Simulation summary

[r²SCAN+rVV10] (111) surface of germanium with one Br atop every top-layer Ge atom, etch step (*Ge)2GeBr2 + HBr(g) → (*Ge)GeBr3 + *GeH (HBr breaking the Ge-Ge back bond; once the site has reacted with 1 Br2), 1.25 nm² cell (remark: an adsorbed atom starts beneath the surface; includes the strain of a crowded layer; other bonds change too): ZPE correction to the reaction energy (separated reactants → product) = 0.04 eV
[r2SCAN] beta-Si3N4 [P63/m], Mg on Si's site next to O on N's site, in its lowest form at each charge (remark: not checked against measurements): relaxation volume ΔV_rel of the +1 charge state, Fermi energy at the valence band edge = 7.9 Å^3, ΔV_rel (q = +1, EF = EC) = 10.2 Å^3
[HSE06 on r²SCAN geometries] amorphous Ga-Zn oxide (Ga:Zn = 1:5), O atom (bonded to 2 Ga and 1 Zn; 3.44 Å from the defect) at an O vacancy holding two H (charge +2; as one H on metal and a hydroxyl; the missing O was bonded to 2 Ga and 1 Zn; nearest metals Ga at 1.4 Å, Zn at 1.9 Å, Ga at 2.3 Å, Zn at 3.6 Å and Zn at 3.6 Å) (remark: such values missed their lab check; a learned potential made the glass; includes a lasting rearrangement of the glass): ¹⁷O NMR quadrupolar coupling parameter C_Q = 6.02 MHz
[HSE06] diamond cubic Si, vacancy-assisted diffusion of substitutional germanium on silicon sites, path: the lowest for long-range travel, charge 0: activation barrier for hopping = 0.64 eV